Simulation summary

formula & space group & experimental value & theory & G-modulus [GPa] & tensile modulus [GPa] & negative ratio of transverse to axial strain & ρ [g/cm^3] & inverse volume compressibility [GPa] & universal elastic anisotropy index \\
\hline
La$_{4}$ON$_{3}$ & Pm$\bar{3}$m & - & r2SCAN & 71.9 & 183 & 0.27 & 7.00 & 134 & 0.02 \\
Ca$_{4}$Rh$_{2}$CuZn & P$\bar{6}$m2 & - & r2SCAN+rVV10 & 11.7 & 31.3 & 0.34 & 3.76 & 25.8 & 2.3 \\
TiVPtZn & F-43m & - & r2SCAN & 92.4 & 236 & 0.27 & 10.2 & 174 & 1.0 \\
WTeCl$_{9}$ & P$\bar{1}$ & - & r2SCAN+U+rVV10 & 7.1 & 18.0 & 0.28 & 3.55 & 13.6 & 0.74 \\
InAlN2 & Pmc21 & - & r2SCAN & 85.4 & 220 & 0.29 & 5.52 & 172 & 0.11 \\
SrScAu4Zn2 & R-3m & - & r2SCAN & 23.9 & 64.8 & 0.35 & 10.7 & 69.6 & 1.2 \\
CoSi$_{64}$ & P$\bar{4}$3m & - & r2SCAN & 63.6 & 157 & 0.23 & 2.39 & 96.9 & 0.26 \\
CaF$_{2}$ & Fm$\bar{3}$m & shear modulus 42.7 GPa, Young's modulus 110 GPa, Poisson's ratio 0.28 (single crystal, typical value), density 3.2 g/cm³ (fluorite, specific gravity), bulk modulus 83 GPa (fluorite) & r2SCAN & 44.1 & 114 & 0.29 & 3.22 & 89.6 & 0.37 \\